First-principles data

r2SCAN+U gives Na2GaCrF8 (space group No. 65) an average electron effective mass of 5.90 m0.